DFT results

r²SCAN gives CaPoO3 (P63) a net magnetic moment of 0.0 μB per atom.
r²SCAN predicts that Rh2P (Fm-3m) has a formation energy of -0.8 eV per atom.
a study of an altermagnet's splitting in HSE06 (with r²SCAN's k-mesh correction) gives PbCuO2 (#74) a mean altermagnetic splitting in HSE06 of 0.044 eV.
r²SCAN predicts that Mn4GeS2 (#139) has a formation energy of -0.6 eV per atom.
HSE gives CuTe2I (#20) a calculated band gap of 1.7 eV. In the lab, CuTe2I (P21/c) shows an optical gap of 1.2 eV (single crystal, 298 K, spectral reflectance).
r²SCAN gives Mn3Ni4Sn (#139) a net magnetic moment of 1.8 μB per atom.
r²SCAN gives YZrO2N (#33) a formation energy of -3.1 eV per atom.
r²SCAN+rVV10 gives FeAlO2(OH)2 (#6) a net magnetic moment of 0.0 μB per atom.